Calculated properties

LaY5PSb5 (Cm)
functional: PET-OMat-S (machine-learned potential)
formation enthalpy: -1.23 eV atom⁻¹

Zr2Ti2BiSb (I4mm)
functional: LDA
DOS within ~0.2 eV of EF: 0.680 states/eV per atom

(100)-oriented Cu2AlTeSe2 surface (Cmc21), 11.8 Å film
functional: WC
DOS within ~0.2 eV of EF: 0.654 states/eV per atom

TaW3S2Se6 (Pm), substitutional iodine impurity at the selenium site (site 5 of 6), 1 in 12
functional: r2SCAN+rVV10+SOC
remark: doubtful: it includes the strain energy of another functional's geometry
substitution energy: 1.50 eV